alpha-aluminum(III) oxide, Sb substitutional on Al (Sb_Al), charge -3, spin 1/2, about C1 symmetry, nucleus: Sb with 3 O at 2.12 to 2.34 Å, part of the defect and with the most spin by r2SCAN on HSE06 geometries (remark: this charge is never the stable one; the isotropic part lacks core polarization; in a test radical the isotropic part was over 25% off the all-electron value) -> A_iso(¹²¹Sb) -527 MHz, b(¹²¹Sb) (hyperfine convention A∥ = a + 2b) 452 MHz
monoclinic ZrO2 in P21/c, Sb on Zr's site, charge 0, spin 1/2, about C1 symmetry, nucleus: Sb with 6 O at 2.01 to 2.30 Å, part of the defect and with the most spin by PBEsol on HSE06 geometries (remark: this charge is never the stable one; the isotropic part lacks core polarization; in a test radical the isotropic part was over 25% off the all-electron value) -> A_iso(¹²¹Sb) 13882 MHz, b(¹²¹Sb) (hyperfine convention A∥ = a + 2b) 59.0 MHz